Simulation summary

H occupying an interstitial site at the coincidence-site-lattice (CSL) interface of tetragonal MoSi$_{2}$(110) and WC-structured TaN(0001) with Ta termination, one solute atom per 0.71 nm², matched at 4:9 surface cells, rotated by 0.1°, TaN strained by 2.8% and 2.5%
functional: RPBE
remark: not checked against measurements; an idealized interface, with no sites tried inside the TaN
interstitial segregation energy from bulk MoSi$_{2}$ at the lowest-energy segregation site (negative if exothermic): -1.06 eV

interstitial C at the coincidence interface of tetragonal MoSi2(110) with Ti(0001), one solute atom per 0.71 nm², matched at 4:9 surface cells, rotated by 0.1°, Ti strained by 2.8% and 2.5%
functional: RPBE
remark: not checked against measurements; an idealized interface, with no sites tried inside the Ti
interstitial segregation energy from bulk MoSi$_{2}$ at the lowest-energy segregation site (negative if exothermic): -4.81 eV